Ta3W2Mo2 (010) (space group P-1), 6.0 Å thick film
functional: DFT-r2SCAN
density of states within about 0.2 eV of the Fermi level: 1.235 states/eV per atom

PtAu5Cu6 (space group Immm)
functional: DFT-r2SCAN
calculated band gap: 0.0 eV

ordered Ta0.75Nb0.25W2 (space group P3m1), neutral tungsten vacancy (V_{W}) (site 2 of 8), 36 atoms/cell
functional: DFT-r2SCAN
density of states within about 0.4 eV of the Fermi level: 0.587 states/eV per atom

V6Ga2C, thin (101)-oriented layer, around 9 Å in thickness, indices relative to the ordered structure's axes, outermost V exchanged for Nb
functional: GAM
work function: 3.7 eV

LaScPd2 (110) (space group P4/mmm), 11.9 Å thick film
functional: MGGAC
density of states within about 0.2 eV of the Fermi level: 0.885 states/eV per atom

ScPt4In3 (space group C2/m)
functional: DFT-r2SCAN
remark: doubtful: the cells may differ in a second way, such as a distortion that only some of them made, so their differences needn't come from the stated change
lattice constant a: 8.680 Å
lattice constant b: 4.303 Å
lattice constant c: 8.413 Å

Mo3B2 (space group P4/mbm)
functional: DFT-PBEsol
density of states within about 0.4 eV of the Fermi level: 0.513 states/eV per atom

BaNi4O8 (space group R-3m), Be substituting for O (site 1 of 2), 1 in 16
functional: DFT-PBEsol
remark: doubtful: the cell isn't fully relaxed
density of states within about 0.4 eV of the Fermi level: 0.434 states/eV per atom
spin polarisation near the Fermi level: 36.37 %
net spin moment of the cell: 6.206 μB
largest spin moment on one atom: 1.494 μB

HfTaSnSe6 (space group Cm)
functional: r2SCAN+D3(BJ)
density of states within about 0.4 eV of the Fermi level: 0.257 states/eV per atom

Ru3Pt2Ag (space group Cm)
functional: DFT-r2SCAN
formation energy: 0.2 eV/atom

In2Al2PSb3 (space group Cm), (010) surface, 8.7 Å film
functional: DFT-r2SCAN
electron affinity: 3.9 eV

WPtAu (space group P4/nmm), (100) surface, 5.5 Å film
functional: BLYP
density of states within about 0.2 eV of the Fermi level: 0.635 states/eV per atom

Ti3V2N4 (space group C2/m)
functional: PBEsol+DMFT
largest lasting moment of a d shell in the paramagnet: 0.132 μB
largest instantaneous moment of a d shell: 1.804 μB
mass enhancement of the quasiparticles: 1.239

Co14Al23Ge (space group P1)
functional: DFT-r2SCAN
density of states within about 0.4 eV of the Fermi level: 0.503 states/eV per atom

Sc2HfPd3Ge3 (010) (space group Amm2), 17.4 Å thick film
functional: rev-vdW-DF2
work function: 3.7 eV

Cs2TlSb (space group Imm2)
functional: DFT-HSE06
calculated smallest direct gap: 0.927 eV

In5GaP4Sb2 (space group P3m1), neutral indium vacancy (V_{In}) (site 3 of 5), supercell size: 36 atoms, reference: pure elements
functional: MACE-MPA-0 (machine-learned potential)
formation energy: 0.8 eV

europium(II) iodide (space group Pbca), neutral iodine vacancy (V_{I}) (3-fold site), 24 atoms/cell
functional: EV93
net spin moment of the cell: 57 μB
largest spin moment on one atom: 6.739 μB

CaZnP (space group C2/m)
functional: PBEsol+D3(BJ)
mean electron effective mass: 0.43 m_e

HgAs2 (space group P-3m1)
functional: DFT-PBEsol
lattice constant a: 3.702 Å
lattice constant c: 5.619 Å

Y3IrAl3SnGe (space group P3), neutral Al vacancy, 27-atom cell
functional: DFT-PBEsol
density of states within about 0.4 eV of the Fermi level: 0.358 states/eV per atom

SrAgIn2 (space group Cmcm), neutral silver vacancy (V_{Ag}), supercell size: 32 atoms, reference: pure elements
functional: PET-OMat-S (machine-learned potential)
formation energy: 0.7 eV

InBiS2 (space group P21/m)
functional: DFT-PBEsol
formation energy: -0.4 eV/atom

VMn2As (space group Fm-3m)
functional: HSE12
remark: doubtful
calculated band gap: 0.8 eV